First-principles data

We ran MS-PBEl on MgBeHg8S4Se6 in C2 (remark: doubtful: it includes the strain energy of another functional's geometry) and found that its formation energy is -0.31 eV/atom.

When a (110) slab of Ta4Mo5 in I4/mmm (6.8 Å film) is calculated with rev-vdW-DF2, the density of states within about 0.2 eV of the Fermi level is 1.031 states/eV per atom.

When HgZn4Te5 in I-4m2 is calculated with r²SCAN, the lattice constant a is 4.376 Å and the lattice constant c is 31.18 Å.

When Y2Rh2Zn in C2/c is calculated with PET-OMAD-S (machine-learned potential), the volume is 19.3 Å³/atom.